Within RPBE, the cubic Ti2C(100) surface (remark: on (100)) is found to have a barrier to splitting gaseous N2 in RPBE of 0.00 eV.

the Sc3V2Si3(10-10) surface [P63/mcm, #193] was studied in RPBE (remark: on the Sc side of (10−10), with the saddle 1.38 eV below the gas), where its barrier to splitting gaseous N2 in RPBE equals 0.00 eV.

Within RPBE, the (31-2) surface of Nb3Mo7 [C2/m] (remark: on (31−2), nearest to Nb) is found to have a barrier to splitting gaseous N2 in RPBE of 0.01 eV.

The (130) surface of Hf3FeN [Cmcm] was studied in RPBE (remark: on (130)), where its barrier to splitting gaseous N2 in RPBE equals 0.00 eV.

Within RPBE, the Tb4FeGa6Ge6(111) surface [Im-3m, #229] (remark: on the Tb4Ga6Ge3 side of (111), next to Ga, Ge and Tb) is found to have a barrier to splitting gaseous N2 in RPBE of 2.51 eV, an energy of N2's fragments side by side in RPBE of 0.77 eV and a transition-state energy for splitting N2 in RPBE of 2.512 eV.

Within RPBE, the Ca2Cu3AlGe4(112) surface [P-4m2, #115] (remark: on (112), next to Al, Ca, Cu and Ge) is found to have a barrier to splitting gaseous N2 in RPBE of 2.41 eV and an energy of N2's fragments side by side in RPBE of 0.43 eV.

the BaLaSi2(010) surface [Cmcm, #63] was studied in RPBE (remark: on (010), next to Ba, La and Si), where its barrier to splitting gaseous N2 in RPBE equals 1.06 eV, its barrier to splitting adsorbed N2 in RPBE equals 1.66 eV and its transition-state energy for splitting N2 in RPBE equals 1.059 eV.

The (110) surface of Mn3Co4Ga [Im-3m] was studied in RPBE (remark: on the MnCo side of (110), next to Co and Mn), where its barrier to splitting gaseous N2 in RPBE equals 0.54 eV, its barrier to splitting adsorbed N2 in RPBE equals 0.94 eV, its transition-state energy for splitting N2 in RPBE equals 0.541 eV and its energy of N2's fragments side by side in RPBE equals -1.68 eV.

The (11-20) surface of Ti3Co4Zn [R-3m] was studied in RPBE (remark: on (11−20)), where its barrier to splitting gaseous N2 in RPBE equals 0.00 eV.

Within RPBE, the FeB2(100) surface [Pnma, #62] (remark: on (100), next to B and Fe) is found to have a barrier to splitting gaseous N2 in RPBE of 1.17 eV, an energy of N2's fragments side by side in RPBE of 0.88 eV and a transition-state energy for splitting N2 in RPBE of 1.172 eV.

Within RPBE, the Mn2FeSi(110) surface [F-43m, #216] (remark: on (110), next to Fe and Mn) is found to have a barrier to splitting gaseous N2 in RPBE of 0.76 eV, a transition-state energy for splitting N2 in RPBE of 0.76 eV and an energy of N2's fragments side by side in RPBE of 0.37 eV.

the MnFeB3(131) surface [Cmcm, #63] was studied in RPBE (remark: on (131), next to B, Fe and Mn), where its barrier to splitting gaseous N2 in RPBE equals 2.61 eV.

Within RPBE, the Fe3Al(110) surface [Fm-3m, #225] (remark: on (110), next to Fe) is found to have a barrier to splitting gaseous N2 in RPBE of 1.00 eV, a barrier to splitting adsorbed N2 in RPBE of 1.35 eV and a transition-state energy for splitting N2 in RPBE of 1 eV.

the TiVO3(01-12) surface [R-3, #148] was studied in RPBE (remark: on (01−12), next to O, Ti and V), where its barrier to splitting gaseous N2 in RPBE equals 4.12 eV, its barrier to splitting adsorbed N2 in RPBE equals 4.53 eV, its transition-state energy for splitting N2 in RPBE equals 4.122 eV and its energy of N2's fragments side by side in RPBE equals 3.60 eV.

The (100) surface of Mn11Ge8 [Pnma] was studied in RPBE (remark: on (100), next to Mn), where its barrier to splitting gaseous N2 in RPBE equals 1.69 eV and its transition-state energy for splitting N2 in RPBE equals 1.693 eV.

The (211) surface of Th4AlGe [I422] was studied in RPBE (remark: on the ThAl side of (211), nearest to Al and Th), where its barrier to splitting gaseous N2 in RPBE equals 0.03 eV.